compound  space group  system  method  remark  result
ZrN  Fm-3m  randomly placed Zr vacancies, 12.0 per 100 lattice sites, or 24% of the Zr sites, atoms at rest, averaged over directions  r2SCAN + Kubo-Greenwood on PBEsol geometries  not checked against measurements; over 15% unsure, as the sampled cells differ; the cells have too few levels near the Fermi level for a sure extrapolation; the true value may be far higher, owing to localization; it may even be an insulator  residual resistivity 1680 μΩ cm; residual resistivity per defect concentration 140 μΩ cm per % of sites
nickel monoaluminide  Pm$\bar{3}$m  randomly distributed Al vacancies, c = 6.1/100 per lattice site, or 12% relative to Al sites only, static ions, directional average  LDA + Kubo-Greenwood on PBEsol geometries  not checked against measurements  residual resistivity 21.8 μΩ cm; residual resistivity per defect concentration 3.6 μΩ cm per % of sites
CuAl  C2/m  randomly distributed Cu vacancies, c = 3.0/100 per lattice site, or 6% relative to Cu sites only, static ions, directional average  PBEsol + Kubo-Greenwood  not checked against measurements  residual resistivity 7.8 μΩ cm; residual resistivity per defect concentration 2.6 μΩ cm per % of sites
AuAl  P2$_{1}$/m  random distribution of Al on the Au sublattice, c = 6.0/100 per lattice site, or 12% relative to Au sites only, static ions, directional average  r2SCAN + Kubo-Greenwood on PBEsol geometries  not checked against measurements; the perfect host distorts too; a cell changed shape, which a film might not allow  residual resistivity 32.8 μΩ cm; residual resistivity per defect concentration 5.5 μΩ cm per % of sites
vanadium disilicide  P6$_{2}$22  randomly distributed V vacancies, c = 5.8/100 per lattice site, or 17% relative to V sites only, static ions, directional average  LDA + Kubo-Greenwood on PBEsol geometries  not checked against measurements; the host has few or slow carriers, so it may be off severalfold  residual resistivity 220 μΩ cm; residual resistivity per defect concentration 38 μΩ cm per % of sites
titanium  P6$_{3}$/mmc  randomly located oxygen interstitial defects (O_i), concentration of 6.2 per 100 host sites, no thermal vibrations, isotropic average  PBEsol + Kubo-Greenwood  not checked against measurements; the extrapolation to zero broadening is over 20% unsure  residual resistivity 62.6 μΩ cm; residual resistivity per defect concentration 10 μΩ cm per % of sites
Al$_{5}$W  P6$_{3}$22  random distribution of Al on the W sublattice, c = 6.2/100 per lattice site, or 38% relative to W sites only, static ions, directional average  LDA + Kubo-Greenwood on PBEsol geometries  not checked against measurements  residual resistivity 92.4 μΩ cm; residual resistivity per defect concentration 15 μΩ cm per % of sites
copper dialuminide  I4/mcm  randomly located hydrogen interstitial defects (H_i), concentration of 2.9 per 100 host sites, no thermal vibrations, isotropic average  LDA + Kubo-Greenwood on PBEsol geometries  not checked against measurements; over 15% unsure, as the sampled cells differ  residual resistivity 6.2 μΩ cm; residual resistivity per defect concentration 2.2 μΩ cm per % of sites
Rh$_{2}$Si  Pnma  random distribution of Si on the Rh sublattice, c = 6.2/100 per lattice site, or 9% relative to Rh sites only, static ions, directional average  PBEsol + Kubo-Greenwood  not checked against measurements; the perfect host distorts too  residual resistivity 164 μΩ cm; residual resistivity per defect concentration 26 μΩ cm per % of sites
Al3Sc  Pm-3m  randomly placed Al atoms on Sc sites, 12.0 per 100 lattice sites, or 48% of the Sc sites, atoms at rest, averaged over directions  r2SCAN + Kubo-Greenwood on PBEsol geometries  not checked against measurements  residual resistivity 41.4 μΩ cm; residual resistivity per defect concentration 3.4 μΩ cm per % of sites
Pd$_{2}$Si as a non-crystalline solid  -  prepared by melt quenching, static atoms  r2SCAN + Kubo-Greenwood on PBEsol geometries  this method missed its lab check on glasses; a learned potential made the glass  residual resistivity 155 μΩ cm
nickel monosilicide  Pnma  random distribution of C on the Si sublattice, c = 3.1/100 per lattice site, or 6% relative to Si sites only, static ions, directional average  LDA + Kubo-Greenwood on PBEsol geometries  not checked against measurements  residual resistivity 24.9 μΩ cm; residual resistivity per defect concentration 8.0 μΩ cm per % of sites